{"compound": "hexagonal Cs3Ho2F9", "space_group": "P63/mmc, no. 194", "method": "HSE06", "remark": "4f levels left out", "calculated lowest direct bandgap [eV]": 8.38}
{"compound": "monoclinic Na2ZrGeSe4", "space_group": "P2/c, no. 13", "method": "r2SCAN+rVV10", "calculated density [g cm⁻³]": 4.70, "formation energy with respect to competing phases [meV atom⁻¹]": 13, "cohesive energy [eV atom⁻¹]": 4.09}
{"compound": "monoclinic Na5Ni3F18", "space_group": "C2, no. 5", "method": "HSE06", "maximum atomic magnetic moment μ_max [Bohr magnetons]": 0.47, "saturation magnetization [T]": 0.03}
{"compound": "monoclinic RbK3Pt2C4", "space_group": "P21/m, no. 11", "method": "r2SCAN+rVV10", "enthalpy of formation [eV atom⁻¹]": -0.1}
{"compound": "tetragonal Na2PdH4", "space_group": "I4/mmm, no. 139", "method": "r2SCAN", "enthalpy of formation [eV atom⁻¹]": -0.3}
{"compound": "Ba2CoTaO6", "space_group": "I4/mmm", "method": "r2SCAN+U", "maximum atomic magnetic moment μ_max [Bohr magnetons]": 2.99, "saturation magnetization [T]": 0.00, "energy change from FM to the most stable non-FM ordering [meV per magnetic atom]": -28.3}
{"compound": "orthorhombic CuMgGaO4", "space_group": "Imma, no. 74", "method": "r2SCAN", "cell volume per atom [Å³ per atom]": 10}
{"compound": "rhombohedral NaSbBr6", "space_group": "R3, no. 146", "method": "r2SCAN+rVV10", "cell volume per atom [Å³ per atom]": 32}
{"compound": "Ba2GdBiO6", "space_group": "R-3", "method": "r2SCAN", "calculated lowest direct bandgap [eV]": 2.72}
{"compound": "tetragonal RbF·2H2O", "space_group": "I4/mcm, no. 140", "method": "r2SCAN+rVV10", "net magnetization [μB/atom]": 0.0}
{"compound": "orthorhombic CrCoP", "space_group": "Pnma, no. 62", "method": "PBE", "calculated density [g cm⁻³]": 6.91, "formation energy with respect to competing phases [meV atom⁻¹]": -91, "cohesive energy [eV atom⁻¹]": 4.80, "density of states at the Fermi level [per eV per atom]": 0.61}
{"compound": "trigonal MoNiP8", "space_group": "P-31c, no. 163", "method": "r2SCAN", "calculated density [g cm⁻³]": 4.53, "formation energy with respect to competing phases [meV atom⁻¹]": 17, "cohesive energy [eV atom⁻¹]": 4.05, "density of states at the Fermi level [per eV per atom]": 0.14}